According to binary-encounter-Bethe (BEB) theory on Hartree-Fock orbitals with an ωB97M-V threshold, gaseous Zr(OMe)4(NHMe2) (name: (dimethylamine)tetramethoxozirconium) (remark: not checked against measurements) has a maximum total electron-impact ionization cross section of 29.9 Å² and an electron energy at the ionization cross section maximum of 82 eV. At the rev-vdW-DF2 level, N at a subsurface interstitial site of the Al/Ir-terminated IrAl(110) surface (N coverage 5.9 atoms/nm² (3 per cell), most weakly bound atom at its most stable site 2.15–4.3 Å below the surface, the rest staying adsorbed) (remark: the layer reconstructs the surface, and other reconstructions may be lower; a whole plane shifted sideways, so it may depend on the slab's size) shows a vertical position of N above the clean surface's outermost atoms of -3.19 Å, a N–Al NN distance of 1.93 Å, a N–Ir NN distance of 2.01 Å, a minimum separation between this N and the remaining N adatoms of 4.96 Å and a net Bader charge of N of -1.89 e. According to ωB97M-V/SMD//B3LYP-D4, the aqueous cleavage of the Si-C bond of SiF3-CH=CH2 (a cluster model of a low-k film, as made or after a plasma) by HF (3 further explicit waters, etchant at 1 mol/L, associative path) (remark: this method missed its lab check; in ωB97M-V/SMD it lies below a neighboring minimum, so is no barrier from that side) has a ΔG at 25 °C from the separated reactants to the first transition state (Si–F bond formation with hydrogen transfer) of 32.1 kJ/mol. At the HSE06 on r2SCAN geometries level, InAlP2:Si (P-4m2, 12.5% of Al sites, [Si] = 1.4×10²¹ cm⁻³) (ordered alloy supercell, periodic charge-neutral doping, pristine r2SCAN lattice constants, SOC not included) (remark: not checked against measurements) shows an E_F − E_C (rigid-band approximation, undoped host at the same electron concentration) of 0.415 eV and a g(E_F) of the undoped host in the rigid-band model at equal electron concentration of 6.9e+21 per eV per cm³. At the TASK level, (V_N + F) near the interface of GaN(1-100) with overlying SiO2 (z = 0.5 Å into GaN, with z = 0 at interface 1) (remark: one site in one model; a metastable level in HSE06; the same calculation in HSE06 missed its lab check) shows a trap energy E_T − E_V for the +2/+1 transition, with respect to the GaN valence band of 1.57 eV and a trap energy E_T − E_V for the +1/0 transition, with respect to the GaN valence band of 1.17 eV. At the DFT (r2SCAN) level, an O atom (bonded to 2 Ga and 1 Zn; 3.04 Å from the defect) (the higher in coupling of 2 such) at an O vacancy (charge 0; the missing O was bonded to 1 Ga and 3 Zn; nearest metals Zn at 1.5 Å, Ga at 1.6 Å, Zn at 2.0 Å, Zn at 2.7 Å and Zn at 3.5 Å) in amorphous In-Ga-Zn-O (In:Ga:Zn = 1:3:6) (remark: such values missed their lab check; a learned potential made the glass) shows a ¹⁷O quadrupolar coupling constant C_Q of 6.25 MHz and a quadrupole asymmetry parameter η of 0.12. According to ωB97M-V/C-PCM//B3LYP-D4, cleavage of the Si–C bond in Si(OH)3-CH3, a molecular model of low-k organosilicate glass, by the HF2⁻ ion in water (4 extra explicit H2O, [etchant] = 1 M, direct, adduct-free alternative to the lowest pathway found) (remark: this method missed its lab check) has a Gibbs free energy of activation ΔG‡ at 25 °C for the greatest climb from the reactants or any previously reached minimum of 164.6 kJ/mol. According to DFT (r2SCAN), the Si-Si pair (Si_{Ge}–Si_{Ge}) in diamond-cubic Ge (at the measured lattice, charge 0, D3d symmetry, local vibrational mode: the 2nd highest of 3, shared by the defect's Si and Si, 2-fold degenerate) has a kinetic energy distribution (KED) fraction for one of the two Si atoms in the defect of 0.41, a modal KE fraction on the other defect Si of 0.41, a squared amplitude of the normalised mass-weighted eigenvector on a Ge atom 2.41 Å from the defect Si, larger of 2 such values of 0.03, a lesser of the fractional contributions to the mode kinetic energy from the 2 Ge neighbours 2.41 Å away from the Si of the defect of 0.03, a kinetic energy fraction of the mode localised on the largest contributor of the 4 Ge neighbours at 2.42 Å from the defect Si of 0.03 and a fraction of the mode's kinetic energy on a Ge atom 2.42 Å from the defect's Si atom (2nd largest fraction among 4 such atoms) of 0.03. At the HSE06 ΔSCF on r2SCAN+rVV10 geometries level, an O atom (bonded to C, and to Ti of the surface) of intact adsorbed EtCOOH on pristine (101) facet of anatase TiO2 (coverage 0.86 × 10¹⁴ cm⁻²) (remark: not checked against measurements) shows a gas-phase-referenced O 1s CLS (EtCOOH, O bonded to C) of -0.16 eV. According to DD-PBE0 on HSE06 geometries, the Cd-Mn pair (Cd_{Ga}–Mn_{Ga}) in wurtzite GaN (space group No. 186) (charge +1, spin 1, about Cs symmetry, nucleus: Ga with 4 N at 1.88 to 2.05 Å, 3.26 Å from the atom with the most spin, mean of 2 alike) (remark: the isotropic part lacks core polarization) has a ⁶⁹Ga isotropic hyperfine coupling of 22.8 MHz and an anisotropic part (A∥ − a_iso)/2 of the ⁶⁹Ga hyperfine interaction of 1.69 MHz. According to rev-vdW-DF2, an ordered monolayer of the amine C10H6F17N (R-NH2 → RNH2*, R = 1H,1H,2H,2H-perfluorodecyl) on adsorbate-free wurtzite-structure ZnO(10-10) (molecules packed at 1.99 per nm², 1 to a cell) (remark: this kind of calculation missed its lab check; such changes were mostly too negative) has a change in work function after coating, taken as the vacuum-level step with band bending neglected of -1.16 eV. According to r2SCAN+rVV10, the reaction O-H* + O-SiH3* → (O)2SiH2* + H2 (later ligand exchange; following O-H* + SiH3(NiPr2) → O-SiH3* + HNiPr2; the grafted Si is bonded to one O of the surface) on (0001)-oriented α-Al2O3 with a hydroxylated surface, 15.3 bridge-bonded OH per nm² (A = 1.37 nm² per surface cell) (remark: not checked against measurements) has a ΔE_rxn (separated products, best site found) of -0.32 eV. At the DFT (r2SCAN) level, interstitial B in amorphous TiSi (seeded in the largest open-volume sites and relaxed, site-averaged) (remark: not checked against measurements; a learned potential made the glass; the glass settled further at some sites) shows a dissolution energy relative to bulk B of 0.04 eV. At the DFT (r2SCAN) level, an isolated 2.87 nm thick (100) slab of cubic ScAl (space group No. 221) (17 atomic layers thick, Al-terminated top and bottom, current in the [010] direction at 300 K) (remark: not checked against measurements) shows a width-normalized ballistic conductance at ΔE_F = -0.2 eV of 14.7 G₀/nm, a width-normalized ballistic conductance at ΔE_F = -0.1 eV of 14.2 G₀/nm, a width-normalized ballistic conductance at ΔE_F = +0.1 eV of 13.1 G₀/nm and a width-normalized ballistic conductance at ΔE_F = +0.2 eV of 13.3 G₀/nm. According to DD-PBE0 on HSE06 geometries, the Mg-vacancy pair (Mg_{Al}–V_{Al}) in 2H-AlN (charge 0, spin 1, about Cs symmetry, nucleus: Al with 4 N at 1.87 to 1.88 Å, 3.81 Å from the atom with the most spin, mean of 2 alike) (remark: the ground state is unsure; may be spin-contaminated) has a ²⁷Al quadrupolar coupling constant of 3.30 MHz and an atomic spin population (Voronoi partitioning) of 0.001 electrons. At the DFT (r2SCAN) level, an O atom (bonded to 2 In, 1 Ga and 1 Zn; 3.66 Å from the defect) at an O vacancy holding one H (charge -1; as H on metal; the missing O was bonded to 3 In and 1 Zn; nearest metals In at 2.1 Å, In at 2.1 Å, In at 2.4 Å, Zn at 2.4 Å and Zn at 3.0 Å) in amorphous InGaZnO4 (a-InGaZnO4) (remark: not checked against measurements; a learned potential made the glass; it may ionize in a larger cell; metals trap two of the electrons, and in HSE06 such forms are almost never as stable as charge +1; without the cell's charged background, about 0.2 eV higher per unit of positive charge; with the core hole its sign may differ) shows an initial-state oxygen 1s core-electron binding energy minus its mean value in the film without defects of 0.10 eV and an O 1s binding energy shift in the initial-state approximation, relative to the same atom without the defect of -0.13 eV. According to PBEsol on HSE06 geometries, an Os substitutional on Si in 4H-SiC (4H polytype, charge +1, spin 1/2, on the quasi-cubic site of Si, about Cs symmetry, nucleus: Si with 4 C at 1.87 to 1.90 Å, 3.14 Å from the atom with the most spin, mean of 2 alike) (remark: the isotropic part lacks core polarization) has an A_iso(²⁹Si) of -24.9 MHz and an anisotropic HF interaction constant b for ²⁹Si (defined by A∥ = a + 2b) of -3.47 MHz. At the collision-limit rate theory on PW6B95-D3(BJ)//ωB97X-D3(BJ) level, gas-phase ligand exchange between Al(C2H5)F2 and Zn(C2H5)2 to form Al(C2H5)2F and Zn(C2H5)F (remark: not checked against measurements; no saddle was found, and the real rate may be far lower; one step's saddle wasn't found in DFT) shows a log10 of an upper limit on the rate constant (cm³ molecule⁻¹ s⁻¹) at 100 °C in the high-pressure limit of -20.0, a log10 of an upper limit on the rate constant (cm³ molecule⁻¹ s⁻¹) at 200 °C in the high-pressure limit of -17.8, a log10 of an upper limit on the rate constant (cm³ molecule⁻¹ s⁻¹) at 300 °C in the high-pressure limit of -16.3 and a log10 of an upper limit on the rate constant (cm³ molecule⁻¹ s⁻¹) at 400 °C in the high-pressure limit of -15.2. According to r2SCAN+rVV10, antipolar o-HfO2 (Pbca) containing 6.25% Y and 6.25% Gd on a cation basis plus compensating V_O on 3.12% of the O sublattice (no applied stress, one SQS realization with cell contents Hf28Y2Gd2O62) (remark: not checked against measurements; 4f levels left out) has a theoretical band gap E_g (counting any defect levels) of 4.56 eV. According to B3LYP-D4/C-PCM, the aqueous reaction of the H2PO4⁻ ion with Si(OH)3-OB(OH)2 (a model cluster for borosilicate glass) that breaks the Si–O bond (3 additional explicit H₂O, etchant at 1 mol L⁻¹, associative reaction path) (remark: this method missed its lab check) has an increase in Gibbs energy at 25 °C across the pair of points setting the barrier in ωB97M-V of 49.0 kJ/mol. At the rev-vdW-DF2 level, Me-amd adsorbed on Ru(10-15) precovered with 13.3 O per nm² (1.35 nm² cell, Me-amd: N,N'-dimethylacetamidinate) (remark: this method missed its lab check on clean surfaces; the layer rearranges into a higher form than its reference, and a lower one may exist; the search may have missed a lower arrangement of the layer) shows a ΔE_f (vs. CH4(g), NH3(g), H2(g)) of 3.00 eV and a ΔE_ads relative to the clean surface (positive = weaker adsorption) of 1.08 eV. According to r2SCAN+rVV10, the removal of one surface atom as TiI2(g) on I-covered (7.7 per nm²) rearranged C54-TiSi2(001), starting from the bare surface (surface area of 1.57 nm² per cell) (remark: not checked against measurements; a rebuilt layer, which a real surface needn't reach; an upper bound) has a lowest-energy removal cost among the sites examined, any ligands taken off the surface of 2.75 eV. At the RPBE level, fcc Ir symmetric tilt Σ5 (310)/[001] GB with Ta solute (Γ = 1/0.94 atoms/nm²) (remark: only its sign in r2SCAN was checked against measurements) shows a ΔW_sep per solute atom (Rice-Wang), solute at the most stable site of either fracture surface, negative for embrittlement of 0.03 eV. According to DFT (r2SCAN), an α-In2Se3-type Al2SSe2 monolayer ordered S-Al-Se-Al-Se upward (reversed polarity (4-fold metal at top), cell clamped to the polar one (4-fold metal at bottom)) (remark: not checked against measurements) has a valence band maximum with respect to the top-surface vacuum level of -5.016 eV and a CBM energy referenced to the top-surface vacuum level of -2.786 eV. According to r2SCAN+rVV10//rev-vdW-DF2, solid Y(C12H22NO2)3 (C12H22NO2 has SMILES CCC(C=C([O-])C(C)(C)C)=NCCOC) (hypothetical P21/c molecular crystal with 4 formula units in the primitive cell, packing taken from the Er analog) (remark: the same calculation in rev-vdW-DF2 missed its lab check on differences between like compounds) has a ΔE_sub (static, no vibrations) of 200.4 kJ/mol and a sublimation enthalpy at 298 K, estimated as the static lattice energy magnitude minus 2RT of 195.5 kJ/mol. According to rev-vdW-DF2, I adatom on I-precovered (6.4 per nm²), Si-terminated tetragonal WSi2(112) (in-plane cell area 1.24 nm²) (remark: this method missed its lab check on clean surfaces; the surface itself rearranges) has an adsorption energy E_ads (negative = bound) of -2.08 eV and a ΔE_ads relative to the clean surface (positive = weaker adsorption) of 0.67 eV. At the G0W0@ωB97X-D3(BJ)//ωB97X-D3(BJ) level, gaseous AlCl(OiPr) (name: chloro(isopropoxo)aluminium) (remark: not checked against measurements) shows a binding energy of the occupied level numbered 1 from the HOMO, degenerate sets counted once of 8.7 eV, a binding energy of the occupied level numbered 2 from the HOMO, degenerate sets counted once of 10.8 eV, a binding energy of the occupied level numbered 3 from the HOMO, degenerate sets counted once of 12.1 eV, a binding energy of the occupied level numbered 4 from the HOMO, degenerate sets counted once of 13.1 eV, a binding energy of the occupied level numbered 5 from the HOMO, degenerate sets counted once of 13.6 eV and a binding energy of the occupied level numbered 6 from the HOMO, degenerate sets counted once of 14.0 eV. At the hybrid DFT (HSE06) level, an Ag substitutional on In in zinc-blende InP (total spin moment of 1 μB in the -1 charge state and 0 μB in the -2 charge state) (remark: such energies were too low in their lab check) shows a vertical luminescence energy for conduction-band electron capture, initial defect charge -1 of 0.57 eV, a vertical electron photoionization energy of the defect in charge state -2 of 0.83 eV, a vertical emission energy for radiative hole capture at charge state -2 of 0.52 eV and a Franck-Condon photoionization energy for hole release from charge -1 of 0.77 eV. At the r2SCAN+rVV10 level, polar orthorhombic (Pca21) HfO2 with La on 3.12% of the cation sites and P on 3.12% of the cation sites (stress-free, one quasi-random Hf30LaPO64 cell, single domain, axis 1 the long one and 3 along the polarization as counted from fluorite) shows a clamped-ion piezoelectric constant e33 of 0.56 C m⁻², an internal-strain contribution to the piezoelectric constant e33 of -1.79 C m⁻² and a clamped-ion elastic stiffness C33 of 443 GPa. According to TASK, a Ge vacancy near the interface of pseudomorphic Si0.5Ge0.5 on Si(001) (7.7 Å into the Si0.5Ge0.5 from interface 1, at a site bonded to 3 Ge + 1 Si) (remark: one site in one model; a nearby site is lower; a lower state of another sort isn't counted; the defect moves or rebonds away from this site; the same calculation in HSE06 missed its lab check) has an effective correlation energy U (negative for negative-U behavior), charge state -1 of 0.11 eV. At the DD-r2SCAN level, the Bi-Bi pair (Bi_{Si}–Bi_{Si}) in diamond cubic Si (space group No. 227) (total spin moment of 1 μB in the +1 charge state and 0 μB in the 0 charge state) (remark: one charge is never the lowest (negative U); it has rearranged away from the named sites; the pair isn't bound at some charges; one vibration describes it poorly; from an extrapolated curve; such values missed their lab check) shows a Huang–Rhys factor S for relaxation in charge state 0 from the geometry of charge state +1 of 36. At the rev-vdW-DF2 level, the band of the antisymmetric N-H stretch of NH2 bonded to two Mo (one mode per cell) at the reacting site before the step NH2* → NH* + H* (earlier: NH2 is adsorbed alone) on pristine Mo(110) (in-plane cell area of 1.1 nm²) shows a ⟨d⟩ of the stretching bonds of 1.026 Å.